Simulation summary

tetragonal BaCdVO₄ [I4mm] by DFT (LDA) → E_form -2.4 eV atom⁻¹